HSE06 gives monoclinic Mg2ZnBeTe4 in Pc a Nv*K* for holes (HSE06) of 1.1, a hole mass mh along the lowest-mass direction with the HSE06 hybrid functional of 0.67 m_0, a largest principal hole effective mass (HSE06) of 0.82 m_0, a minimum same-k energy spacing between the topmost valence band and the next near the valence band maximum in HSE06 of 0.02 eV, an assured Nv*K* for holes (HSE06) of 1.1 and an assured HSE06 hole DOS effective mass of 0.82 m_0.